MgRhZn₄ (#216) by DFT-r2SCAN → colour parameter L* 77, a* value -9, CIELAB b* -3, C* value in CIELAB color space 9
ScMn2BC (Cmcm) by DFT-r2SCAN → colour parameter L* 78, a* value 2, CIELAB b* 1, C* value in CIELAB color space 2
Zr₃AuC₂ (#194) by DFT-r2SCAN → colour parameter L* 73, a* value 2, CIELAB b* 1, C* value in CIELAB color space 2
Ca₃Zn₄ (#63) by DFT-r2SCAN → colour parameter L* 85, a* value 1, CIELAB b* 7, C* value in CIELAB color space 7
Sc₆GeSe₅ (#12) by DFT-r2SCAN → colour parameter L* 58, a* value -8, CIELAB b* -5, C* value in CIELAB color space 9
Ag₉In₂Bi (#123) by DFT-r2SCAN → colour parameter L* 88, a* value 3, CIELAB b* 3, C* value in CIELAB color space 4
V₃PN (#63) by DFT-r2SCAN → colour parameter L* 83, a* value 0.00, CIELAB b* 7, C* value in CIELAB color space 7
LuAuAl (P-62m) by DFT-r2SCAN → colour parameter L* 79, a* value -1, CIELAB b* 7, C* value in CIELAB color space 7
SrCu₄As₃ (#123) by DFT-r2SCAN → colour parameter L* 71, a* value -6, CIELAB b* -1, C* value in CIELAB color space 6
Nb10Ge6P (P-31m) by DFT-r2SCAN → colour parameter L* 77, a* value 4, CIELAB b* 4, C* value in CIELAB color space 5
HfZrCSb (P-3m1) by DFT-r2SCAN → colour parameter L* 77, a* value 5, CIELAB b* 8, C* value in CIELAB color space 9
La₂RuAl (#185) by DFT-r2SCAN → colour parameter L* 78, a* value 0.00, CIELAB b* -2, C* value in CIELAB color space 2
La₃AgIn₃Ge₂ (#189) by DFT-r2SCAN → colour parameter L* 79, a* value 2, CIELAB b* 0.00, C* value in CIELAB color space 2
CaSc₂Zn₉ (#166) by DFT-r2SCAN → colour parameter L* 74, a* value 8, CIELAB b* 0.00, C* value in CIELAB color space 8
Ag₅ZnGa₄ (#12) by DFT-r2SCAN → colour parameter L* 90, a* value -1, CIELAB b* 1, C* value in CIELAB color space 1
YbCuAl (P-62m) by DFT-r2SCAN → colour parameter L* 79, a* value 2, CIELAB b* 4, C* value in CIELAB color space 5
Ni₃Pt (#47) by DFT-r2SCAN → colour parameter L* 86, a* value 0.00, CIELAB b* 0.00, C* value in CIELAB color space 1
MgCu₂Au₈ (#12) by DFT-r2SCAN → colour parameter L* 85, a* value 4, CIELAB b* 14, C* value in CIELAB color space 15
PdPtAuBi (#216) by DFT-r2SCAN → colour parameter L* 80, a* value 1, CIELAB b* -1, C* value in CIELAB color space 1
La₅Al (#65) by DFT-r2SCAN → colour parameter L* 88, a* value -1, CIELAB b* 2, C* value in CIELAB color space 2
Cu₃Sn₄ (#12) by DFT-r2SCAN → colour parameter L* 90, a* value -1, CIELAB b* 4, C* value in CIELAB color space 4
HfRh₃Zn₂ (#164) by DFT-r2SCAN → colour parameter L* 76, a* value 1, CIELAB b* 2, C* value in CIELAB color space 2
Sr₃Ni₆As₂P₄ (#71) by DFT-r2SCAN → colour parameter L* 70, a* value 6, CIELAB b* 14, C* value in CIELAB color space 16
EuRu2Si2 (I4/mmm) by DFT-r2SCAN → colour parameter L* 73, a* value -2, CIELAB b* 3, C* value in CIELAB color space 4
Mg₃CuSi₂ (#62) by DFT-r2SCAN → colour parameter L* 79, a* value 2, CIELAB b* 6, C* value in CIELAB color space 6
Ni4Zn3Ga2 (C2/m) by DFT-r2SCAN → colour parameter L* 75, a* value 3, CIELAB b* 7, C* value in CIELAB color space 8
YbAg2Se2 (P-3m1) by DFT-r2SCAN → colour parameter L* 57, a* value -3, CIELAB b* -1, C* value in CIELAB color space 3
tetragonal PdBi₂ by r2SCAN+rVV10 → colour parameter L* 82, a* value -1, CIELAB b* -1, C* value in CIELAB color space 1
Sc₅Ir₂Ga₅ (#71) by DFT-r2SCAN → colour parameter L* 76, a* value 0.00, CIELAB b* 1, C* value in CIELAB color space 1
Pd (I4/mmm) by DFT-r2SCAN → colour parameter L* 88, a* value 2, CIELAB b* 5, C* value in CIELAB color space 5
Y2GaSn (Amm2) by DFT-r2SCAN → colour parameter L* 72, a* value -2, CIELAB b* 2, C* value in CIELAB color space 2
SrAt₃ (#11) by r2SCAN+rVV10 → colour parameter L* 68, a* value -2, CIELAB b* 7, C* value in CIELAB color space 7